Simulation summary

## SnIr₃Mg₂ (P-3m1)
DFT (r2SCAN) results
reflectance at a wavelength of 450 nm: 49 %
reflectance at a wavelength of 550 nm: 51 %
reflectance at a wavelength of 633 nm: 52 %
reflectance at a wavelength of 650 nm: 52 %

## Y₃P₂Se (I4/mmm)
DFT (r2SCAN) results
reflectance at a wavelength of 450 nm: 30 %
reflectance at a wavelength of 550 nm: 27 %
reflectance at a wavelength of 633 nm: 24 %
reflectance at a wavelength of 650 nm: 23 %

## Pt₂IrMg₆ (P-3m1)
DFT (r2SCAN) results
reflectance at a wavelength of 450 nm: 57 %
reflectance at a wavelength of 550 nm: 62 %
reflectance at a wavelength of 633 nm: 63 %
reflectance at a wavelength of 650 nm: 63 %

## Ga₂Cu₂MgLa (P-3m1)
DFT (r2SCAN) results
reflectance at a wavelength of 450 nm: 50 %
reflectance at a wavelength of 550 nm: 47 %
reflectance at a wavelength of 633 nm: 49 %
reflectance at a wavelength of 650 nm: 51 %

## ZnPt₆Pd₂ (P4₂/mnm)
DFT (r2SCAN) results
reflectance at a wavelength of 450 nm: 66 %
reflectance at a wavelength of 550 nm: 71 %
reflectance at a wavelength of 633 nm: 76 %
reflectance at a wavelength of 650 nm: 76 %

## SrPtAl11 (C2/m)
DFT (r2SCAN) results
reflectance at a wavelength of 450 nm: 76 %
reflectance at a wavelength of 550 nm: 77 %
reflectance at a wavelength of 633 nm: 77 %
reflectance at a wavelength of 650 nm: 77 %

## AlGaFe (I4mm)
DFT (r2SCAN) results
reflectance at a wavelength of 450 nm: 54 %
reflectance at a wavelength of 550 nm: 49 %
reflectance at a wavelength of 633 nm: 52 %
reflectance at a wavelength of 650 nm: 53 %

## La3N2Br (P63/mmc)
DFT (r2SCAN) results
reflectance at a wavelength of 450 nm: 17 %
reflectance at a wavelength of 550 nm: 8 %
reflectance at a wavelength of 633 nm: 30 %
reflectance at a wavelength of 650 nm: 36 %

## Sr3Sc2HfAs6 (C2/m)
r²SCAN+rVV10 results
reflectance at a wavelength of 450 nm: 31 %
reflectance at a wavelength of 550 nm: 34 %
reflectance at a wavelength of 633 nm: 35 %
reflectance at a wavelength of 650 nm: 35 %

## NpEuO₄ (R-3m)
r²SCAN+U results
reflectance at a wavelength of 450 nm: 22 %
reflectance at a wavelength of 550 nm: 23 %
reflectance at a wavelength of 633 nm: 24 %
reflectance at a wavelength of 650 nm: 24 %

## Mo₆NbHf (Amm2)
DFT (r2SCAN) results
reflectance at a wavelength of 450 nm: 59 %
reflectance at a wavelength of 550 nm: 61 %
reflectance at a wavelength of 633 nm: 60 %
reflectance at a wavelength of 650 nm: 61 %

## EuCsS₂ (R-3m)
r²SCAN+rVV10 results
reflectance at a wavelength of 450 nm: 16 %
reflectance at a wavelength of 550 nm: 13 %
reflectance at a wavelength of 633 nm: 13 %
reflectance at a wavelength of 650 nm: 13 %

## V3Cu2N (P4132)
DFT (r2SCAN) results
reflectance at a wavelength of 450 nm: 55 %
reflectance at a wavelength of 550 nm: 59 %
reflectance at a wavelength of 633 nm: 61 %
reflectance at a wavelength of 650 nm: 60 %

## InAu₃Sr₂ (Fmmm)
DFT (r2SCAN) results
reflectance at a wavelength of 450 nm: 55 %
reflectance at a wavelength of 550 nm: 55 %
reflectance at a wavelength of 633 nm: 55 %
reflectance at a wavelength of 650 nm: 56 %

## SnY₅Te₅ (C2/m)
r²SCAN+rVV10 results
reflectance at a wavelength of 450 nm: 32 %
reflectance at a wavelength of 550 nm: 30 %
reflectance at a wavelength of 633 nm: 28 %
reflectance at a wavelength of 650 nm: 28 %

## BiInMg (F-43m)
r²SCAN+rVV10 results
reflectance at a wavelength of 450 nm: 78 %
reflectance at a wavelength of 550 nm: 81 %
reflectance at a wavelength of 633 nm: 80 %
reflectance at a wavelength of 650 nm: 80 %

## Sn₅Pt (I4/mcm)
DFT (r2SCAN) results
reflectance at a wavelength of 450 nm: 70 %
reflectance at a wavelength of 550 nm: 71 %
reflectance at a wavelength of 633 nm: 71 %
reflectance at a wavelength of 650 nm: 71 %

## Sc₆CO₂N₂ (C2/m)
DFT (r2SCAN) results
reflectance at a wavelength of 450 nm: 27 %
reflectance at a wavelength of 550 nm: 27 %
reflectance at a wavelength of 633 nm: 33 %
reflectance at a wavelength of 650 nm: 35 %

## Ti2Sn (I4/mmm)
DFT (r2SCAN) results
reflectance at a wavelength of 450 nm: 48 %
reflectance at a wavelength of 550 nm: 51 %
reflectance at a wavelength of 633 nm: 53 %
reflectance at a wavelength of 650 nm: 54 %

## Hf₄C₂SbP (P-6m2)
DFT (r2SCAN) results
reflectance at a wavelength of 450 nm: 45 %
reflectance at a wavelength of 550 nm: 51 %
reflectance at a wavelength of 633 nm: 55 %
reflectance at a wavelength of 650 nm: 55 %

## PdRh₄La₂As₃ (P-4m2)
DFT (r2SCAN) results
reflectance at a wavelength of 450 nm: 45 %
reflectance at a wavelength of 550 nm: 47 %
reflectance at a wavelength of 633 nm: 51 %
reflectance at a wavelength of 650 nm: 52 %

## Zn₂Pd₂Ba (Fddd)
DFT (r2SCAN) results
reflectance at a wavelength of 450 nm: 44 %
reflectance at a wavelength of 550 nm: 53 %
reflectance at a wavelength of 633 nm: 58 %
reflectance at a wavelength of 650 nm: 59 %

## Rh₃NiSr₄O₁₂ (Im-3m)
r²SCAN+U results
reflectance at a wavelength of 450 nm: 25 %
reflectance at a wavelength of 550 nm: 41 %
reflectance at a wavelength of 633 nm: 37 %
reflectance at a wavelength of 650 nm: 38 %

## Mg4Ni5Sn6 (R3m)
DFT (r2SCAN) results
reflectance at a wavelength of 450 nm: 46 %
reflectance at a wavelength of 550 nm: 51 %
reflectance at a wavelength of 633 nm: 52 %
reflectance at a wavelength of 650 nm: 53 %